Si/amorphous Ti$_{0.50}$Si$_{0.50}$ interface (sample 26) with As in place of Si at site 2 of layer 2 (neighboring atoms: 1 Ti and 4 Si); r2SCAN (our DFT code, unrelaxed); segregation energy relative to the bulk: -0.23 eV; change in electron Schottky barrier height: -0.138 eV
silicon contacted by amorphous Ti$_{0.50}$Si$_{0.50}$ (wide sample 1) with the Si atom at site 1 of plane 2 (first neighbours: 1 Ti, 4 Si) replaced by Sn; PET-MAD (a learned potential, unrelaxed); segregation energy relative to the bulk: 0.268 eV
S dopant occupying Si site 5 in the amorphous Ti$_{0.50}$Si$_{0.50}$ contact film on Si (wide sample 4, neighboring atoms: 6 Ti and 2 Si); r2SCAN (VASP, relaxed); segregation energy relative to the bulk: -2.47 eV; change in electron Schottky barrier height: 0.0199 eV; dopant-induced volume change ΔV: 1.59 Å^3
a-Ti$_{0.33}$(Si,Ge)0.67/Si$_{0.5}$Ge$_{0.5}$ junction (sample 3) with one Ge atom of the amorphous film (site 5, next to 3 Ti and 2 Si) replaced by As; r2SCAN (VASP, relaxed); segregation energy relative to the bulk: -1.22 eV; change in electron Schottky barrier height: 0.0254 eV; dopant-induced volume change ΔV: -2.81 Å^3
Sb for Si in plane 5 (site 1, with 4 Si as neighbours) at a contact of amorphous Ti0.50Si0.50 on Si, sample 14; HSE06 with spin–orbit coupling; segregation energy relative to the bulk: -0.186 eV; change in electron Schottky barrier height: -0.810 eV
selenium dopant replacing silicon at film site 10, next to 6 Ti and 2 Si atoms, in sample 19 of an amorphous Ti$_{0.50}$Si$_{0.50}$ contact to silicon; PET-MAD (a learned potential, unrelaxed); segregation energy relative to the bulk: -0.528 eV
substitutional phosphorus impurity at the Si$_{0.5}$Ge$_{0.5}$/amorphous Ti$_{0.33}$(Si,Ge)0.67 junction (sample 4, atomic plane 1, germanium site 4, adjacent to 2 titanium, 1 germanium and 2 silicon atoms); PET-MAD (a learned potential, unrelaxed); segregation energy relative to the bulk: -0.497 eV
B for Si in plane 4 (site 1, with 4 Si as neighbours) at a contact of amorphous Ni0.50Si0.50 on Si, sample 1; r2SCAN (VASP, relaxed); segregation energy relative to the bulk: -0.424 eV; change in electron Schottky barrier height: 0.598 eV; dopant-induced volume change ΔV: -10.2 Å^3
amorphous Ti$_{0.50}$(Si,Ge)0.50 contact to Si$_{0.5}$Ge$_{0.5}$ with Ge replaced by S in the film (site 8 of wide sample 3, neighbors: 4 Ti, 2 Ge); r2SCAN (VASP, relaxed, force limit: 0.01); segregation energy relative to the bulk: -3.47 eV; change in electron Schottky barrier height: 0.00742 eV; dopant-induced volume change ΔV: 1.92 Å^3
Si/amorphous Ti$_{0.50}$Si$_{0.50}$ interface (sample 4) with Al in place of Si at site 4 of layer 2 (neighboring atoms: 1 Ti and 4 Si); r2SCAN (VASP, relaxed); segregation energy relative to the bulk: -0.996 eV; change in electron Schottky barrier height: 0.248 eV; dopant-induced volume change ΔV: 0.204 Å^3
B for Si in plane 4 (site 8, with 4 Si as neighbours) at a contact of amorphous Ti0.50Si0.50 on Si, wide sample 7; HSE06 with spin–orbit coupling; segregation energy relative to the bulk: -0.656 eV; change in electron Schottky barrier height: 0.378 eV
Se_Si at the a-Ti$_{0.50}$(Si,Ge)0.50/Si$_{0.5}$Ge$_{0.5}$ contact (sample 2, plane 1, site 4, neighbors: 4 Ti, 1 Ge, 2 Si); PET-MAD (a learned potential, unrelaxed); segregation energy relative to the bulk: -1.41 eV
Ga substituting for Si in atomic plane 1 of the interface between amorphous Ti$_{0.33}$(Si,Ge)0.67 and Si$_{0.5}$Ge$_{0.5}$ (site 1, coordinated by 1 Ge and 3 Si, sample 3); r2SCAN (VASP, relaxed, force limit: 0.01); segregation energy relative to the bulk: -0.26 eV; change in electron Schottky barrier height: 0.357 eV; dopant-induced volume change ΔV: 0.930 Å^3
carbon dopant replacing silicon at film site 1, next to 6 Ti and 2 Si atoms, in sample 11 of an amorphous Ti$_{0.50}$Si$_{0.50}$ contact to silicon; r2SCAN (VASP, relaxed); segregation energy relative to the bulk: 0.291 eV; change in electron Schottky barrier height: 0.00508 eV; dopant-induced volume change ΔV: -6.83 Å^3
antimony dopant replacing germanium at site 4 of atomic plane 4 (coordinated by 3 Ge and 1 Si) at the interface between Si$_{0.5}$Ge$_{0.5}$ and amorphous Ti$_{0.50}$(Si,Ge)0.50, sample 2; r2SCAN (VASP, relaxed, spin orbit: False); segregation energy relative to the bulk: -0.357 eV; change in electron Schottky barrier height: -0.497 eV; dopant-induced volume change ΔV: 8.66 Å^3
Si/amorphous Pt$_{0.50}$Si$_{0.50}$ interface (sample 2) with As in place of Si at site 1 of layer 1 (neighboring atoms: 2 Pt and 2 Si); PET-MAD (a learned potential, unrelaxed); segregation energy relative to the bulk: -0.159 eV
atom of phosphorus inserted among 4 Ti and 4 Si neighbours in a void of the amorphous Ti$_{0.50}$Si$_{0.50}$ contact film on Si (sample no. 17, site no. 3); r2SCAN (VASP, relaxed); segregation energy relative to the bulk: -0.717 eV; change in electron Schottky barrier height: 0.0114 eV; dopant-induced volume change ΔV: 11.6 Å^3
B substituting for Si in atomic plane 4 of the interface between amorphous Ti$_{0.33}$(Si,Ge)0.67 and Si$_{0.5}$Ge$_{0.5}$ (site 2, coordinated by 3 Ge and 1 Si, sample 4); r2SCAN (VASP, relaxed, force limit: 0.01); segregation energy relative to the bulk: -0.256 eV; change in electron Schottky barrier height: 0.686 eV; dopant-induced volume change ΔV: -10.0 Å^3
As-for-Si substitution at plane 4, site 1 (4-fold coordinated by Si) in a-Zr$_{0.50}$Si$_{0.50}$-on-Si contact sample 1; r2SCAN (VASP, relaxed, k points: 4); segregation energy relative to the bulk: -0.545 eV; change in electron Schottky barrier height: -0.814 eV; dopant-induced volume change ΔV: 0.918 Å^3
Ga for Si in plane 2 (site 4, with 1 Ti and 4 Si as neighbours) at a contact of amorphous Ti0.50Si0.50 on Si, sample 19; HSE06 with spin–orbit coupling; segregation energy relative to the bulk: -1.07 eV; change in electron Schottky barrier height: 0.349 eV
Ga substituting for Si in atomic plane 2 of the interface between amorphous Ni$_{0.50}$(Si,Ge)0.50 and Si$_{0.5}$Ge$_{0.5}$ (site 2, coordinated by 2 Ge and 2 Si, sample 1); HSE06 (our DFT code, unrelaxed); segregation energy relative to the bulk: -0.325 eV; change in electron Schottky barrier height: 0.454 eV
Ga-for-Si substitution at plane 2, site 1 (4-fold coordinated by Si) in a-Zr$_{0.50}$Si$_{0.50}$-on-Si contact sample 1; r2SCAN (VASP, relaxed); segregation energy relative to the bulk: -0.802 eV; change in electron Schottky barrier height: 0.142 eV; dopant-induced volume change ΔV: -1.95 Å^3
Sn for Si in plane 2 (site 4, with 1 Ni and 4 Si as neighbours) at a contact of amorphous Ni0.50Si0.50 on Si, sample 2; PET-MAD (a learned potential, unrelaxed); segregation energy relative to the bulk: 0.32 eV
In-for-Si substitution at plane 3, site 1 (4-fold coordinated by Si) in a-Ti$_{0.50}$Si$_{0.50}$-on-Si contact sample 3; r2SCAN (VASP, relaxed); segregation energy relative to the bulk: -1.21 eV; change in electron Schottky barrier height: 0.313 eV; dopant-induced volume change ΔV: 9.13 Å^3